Calculated properties

At the HSE level, double perovskite MnCoNd<sub>2</sub>O<sub>6</sub> (remark: 4f moments left out) shows a largest atomic moment of 2.70 μB, a magnetisation of 0.61 T and a lead of parallel spins over the best other order of 16 meV per magnetic atom. At the r²SCAN level, TiFeZn2 (F-43m) shows a largest atomic moment of 2.45 μB, a magnetisation of 0.29 T, a size of the spin polarisation at Fermi level of 11 % and a lead of parallel spins over the best other order of 18 meV per magnetic atom. At the r²SCAN level, Ca2CoO4 (Pnma) shows a largest atomic moment of 2.94 μB, a magnetisation of 0.00 T and a lead of parallel spins over the best other order of -7.1 meV per magnetic atom. At the r²SCAN+rVV10 level, SnVO3F (P21/c) shows a largest atomic moment of 1.46 μB, a magnetisation of 0.00 T and a lead of parallel spins over the best other order of -1 meV per magnetic atom. According to r²SCAN+rVV10, AgCu<sub>3</sub>PO<sub>2</sub> (P1) (remark: the magnetic order is undecided) has a largest atomic moment of 0.72 μB, a magnetisation of 0.03 T, a size of the spin polarisation at Fermi level of 13 % and a lead of parallel spins over the best other order of 0.0 meV per magnetic atom. At the r²SCAN+U level, VP<sub>2</sub>O<sub>7</sub> (Pbca) shows a largest atomic moment of 0.81 μB and a magnetisation of 0.09 T. At the r²SCAN level, GdCd<sub>4</sub>O<sub>10</sub>B<sub>3</sub> (Cm) shows a largest atomic moment of 6.84 μB, a magnetisation of 0.00 T and a lead of parallel spins over the best other order of -2 meV per magnetic atom. At the r²SCAN level, V<sub>3</sub>Ti<sub>4</sub>LiN<sub>8</sub> (R-3m) shows a largest atomic moment of 1.30 μB, a magnetisation of 0.00 T, a size of the spin polarisation at Fermi level of 0.00 % and a lead of parallel spins over the best other order of -91 meV per magnetic atom.